First-principles data

When V₂O(PO₄) (space group #141) is calculated with r²SCAN, the density is 3.94 g/cm³, the energy above competing phases is -13 meV/atom, the cohesive energy is 5.91 eV/atom and the states at Fermi level is 0.13 per eV per atom.

We ran r²SCAN on CaIn₂Te₄ (space group #97) and found that its density is 5.34 g/cm³, its energy above competing phases is 71 meV/atom and its cohesive energy is 3.08 eV/atom.